Simulation summary

formula & case & theory & remark & result & measured \\
\hline
ZnSe(001) contacted by Sc$_{2}$Pt & - & DFT (r2SCAN) & - & interfacial energy σ -0.72 J m⁻² & - \\
F-43m ZnTe(110) on P-43m Cu3TaS4(110) & - & r2SCAN+rVV10 & - & separation work 0.57 J m⁻²; shortest film–substrate distance 2.34 Å; interface dipole barrier -0.69 eV & - \\
film of Fm$\bar{3}$m Al(110) on P3$_{1}$21 BaZnO$_{2}$(01$\bar{1}$2) & - & r2SCAN+rVV10 & - & shortest film–substrate distance 1.71 Å; interface dipole barrier 0.60 eV & - \\
Ga on GaSb(110) & - & r2SCAN with HSE06 band edges & this method failed a lab check: a barrier's change between two contacts on one III–V crystal; this method failed a lab check: a barrier's change between two nitrides or other such compounds on Si or Ge & electron injection barrier 0.54 eV; hole injection barrier 0.00 eV & Ga on GaSb: Schottky barrier for electrons = 0.47 eV (single crystal, (110) face, in situ cleaved, n-type, UPS) \\
H-terminated diamond(100) contacted by YCu$_{5}$ & - & r2SCAN with HSE06 band edges & this method failed its lab check & electron injection barrier 3.75 eV; hole injection barrier 1.54 eV & - \\
1L antimonene in contact with NbC(100) & - & r2SCAN+rVV10 with HSE06 band edges & this method failed a lab check: a barrier's change between two contacts, against spectra & electron injection barrier 0.407 eV; hole injection barrier 1.063 eV & - \\
amorphous Ba$_{0.6}$Ti$_{0.4}$O$_{1.4}$/GaN insulator-semiconductor interface & - & r2SCAN with hybrid band edges & a learned potential made the glass & valence band discontinuity (barrier for holes from the semiconductor into the insulator) 0.675 eV & - \\
c-BN(001) contacted by V$_{3}$Pd & - & DFT (r2SCAN) & - & interfacial energy σ 3.10 J m⁻² & - \\
film of P6/mmm ThIr$_{5}$(10$\bar{1}$0) on P$\bar{4}$2$_{1}$m BaTe$_{3}$(100) & - & r2SCAN+rVV10 with HSE06 band edges & this method failed a lab check: a barrier's change between two metals on one substrate & electron injection barrier 0.76 eV; hole injection barrier 0.62 eV & - \\
Ru on top of amorphous ZrO$_{2}$ & - & DFT (r2SCAN) & a learned potential made the glass & vacuum work function of the separated metal slab 4.563 eV; unrelaxed work of separation 2.042 J m⁻² & - \\
film of C2/m TaTe$_{2}$(20$\bar{1}$) on Fm$\bar{3}$m PbSe(110) & - & r2SCAN+rVV10 & this method failed a lab check: work of separation & separation work 0.33 J m⁻² & - \\
Al_Ge or Al_Si at the Si$_{0.5}$Ge$_{0.5}$/Ge(001) heterointerface & 1.55×10¹⁴ atoms/cm² & hybrid DFT (HSE06) & the alloy is an ordered stand-in & impurity energy at the interface relative to the Ge interior 0.04 eV; E$_{seg}$ (relative to bulk Si$_{0.5}$Ge$_{0.5}$) -0.22 eV; partition energy ΔE$_{part}$ (Si$_{0.5}$Ge$_{0.5}$ − Ge) 0.26 eV & - \\
Au on AlAs(001) & - & r2SCAN with HSE06 band edges & this method failed a lab check: a barrier's change between two contacts on one III–V crystal; this method failed a lab check: a barrier's change between two nitrides or other such compounds on Si or Ge & electron injection barrier 1.13 eV; hole injection barrier 0.87 eV & Au on AlAs: Schottky barrier for electrons = 1.2 eV (298 K, vacuum-cleaved surface, photoresponse), Schottky barrier for holes = 0.96 eV (Fermi level above valence maximum at interface, from Schottky barrier data) \\
Ag(111) on GaPO4(01−12) (berlinite structure) & - & r2SCAN+rVV10 & this method failed a lab check: a work of adhesion's change between two substrates & ideal work of separation (W$_{sep}$) 0.71 J m⁻²; work of adhesion (capped at twice the metal surface energy) 0.71 J m⁻²; contact angle 115 degrees & - \\
InGaP$_{2}$(001) contacted by Ti$_{3}$SiC$_{2}$ & - & DFT (r2SCAN) & - & interfacial energy σ -0.92 J m⁻² & - \\
HfGe2 on CdZnTe2(001) & - & DFT (r2SCAN) & - & interfacial energy σ 0.61 J m⁻² & - \\